DFT results

Calculations on Ca+W co-substituted ZrO2 with the tetragonal P42/nmc structure (cation-site fractions: 3.12% Ca, 3.12% W) (σ = 0, single SQS configuration, Zr30CaWO64) with DFT-r2SCAN (remark: the same calculation in r2SCAN+rVV10 missed its lab check) yield an orientationally averaged static dielectric constant, clamped cell of 56.7, a smallest principal static relative permittivity, strain-clamped of 20.0, an intermediate principal value of the clamped static dielectric tensor of 61.8 and a maximum principal value of the clamped static dielectric tensor (constant strain) of 88.3.
With DFT-r2SCAN, we obtain for tetragonal (P42/nmc) ZrO2 with Tb on 12.5% of the cation sites and compensating vacancies on 3.12% of the O sites (stress-free, one quasi-random Zr28Tb4O62 cell) (remark: the same calculation in r2SCAN+rVV10 missed its lab check; the tetragonal cell is distorted, and is tetragonal only on average) an orientationally averaged static dielectric constant, clamped cell of 36.1, a smallest principal static relative permittivity, strain-clamped of 30.0, an intermediate principal value of the clamped static dielectric tensor of 35.4 and a maximum principal value of the clamped static dielectric tensor (constant strain) of 42.8.
Calculations on (Ba, Mo) co-doped monoclinic ZrO2 (P21/c) with 3.12% Ba and 3.12% Mo on the cation sites (σ = 0, single SQS configuration, Zr30BaMoO64) with DFT-HSE06 yield an orientationally averaged static dielectric constant, clamped cell of 22.3, a smallest principal static relative permittivity, strain-clamped of 17.7, an intermediate principal value of the clamped static dielectric tensor of 22.2 and a maximum principal value of the clamped static dielectric tensor (constant strain) of 26.9.
Calculations on polar orthorhombic (Pca21) HfO2 with Y on 6.25% of the cation sites and P on 6.25% of the cation sites (stress-free, one quasi-random Hf28Y2P2O64 cell) with DFT-PBEsol yield an orientationally averaged static dielectric constant, clamped cell of 27.8, a clamped static relative permittivity along a (long axis) of 21.4, a clamped static relative permittivity along b of 28.2 and a low-frequency dielectric constant along [001], the polar axis, at constant strain of 33.7.
Calculations on (Ba, Ta) co-doped monoclinic ZrO2 (P21/c) with 6.25% Ba and 12.5% Ta on the cation sites (σ = 0, single SQS configuration, Zr26Ta4Ba2O64) with DFT-r2SCAN yield an orientationally averaged static dielectric constant, clamped cell of 22.8, a smallest principal static relative permittivity, strain-clamped of 18.3, an intermediate principal value of the clamped static dielectric tensor of 23.8 and a maximum principal value of the clamped static dielectric tensor (constant strain) of 26.2.
Calculations on the monoclinic polymorph of ZrO2 (P21/c) with 12.5% overall cation-site Ce occupancy built up by filling adjacent cation layers in turn parallel to the bc plane of the polar phase (fully relaxed Zr28Ce4O64 supercell) with DFT-r2SCAN yield an orientationally averaged static dielectric constant, clamped cell of 21.8, a smallest principal static relative permittivity, strain-clamped of 18.3, an intermediate principal value of the clamped static dielectric tensor of 22.6 and a maximum principal value of the clamped static dielectric tensor (constant strain) of 24.5.
Calculations on SrHfO3 (perovskite, 8 f.u.) with 1 Zn-for-Hf and 2 Nb-for-Hf substitutions (lowest-energy arrangement found, stress-free, space group P-1, pseudocubic axes with a ≤ b ≤ c, single domain at 0 K, clamped strain) with DFT (LDA) (remark: the same calculation in r2SCAN+rVV10 missed its lab check) yield a mean static dielectric constant ε_0 of 36.1, a static ε_r (E ∥ a) of 36.3, a zero-frequency dielectric constant for E ∥ b of 37.4 and a c-axis static κ of 34.7.
With DFT-PBEsol, we obtain for (Al, P) co-doped monoclinic Hf0.5Zr0.5O2 (P21/c) with 3.12% Al and 3.12% P on the cation sites (σ = 0, single SQS configuration, Hf15Zr15AlPO64) an orientationally averaged static dielectric constant, clamped cell of 19.2, a smallest principal static relative permittivity, strain-clamped of 16.2, an intermediate principal value of the clamped static dielectric tensor of 19.8 and a maximum principal value of the clamped static dielectric tensor (constant strain) of 21.7.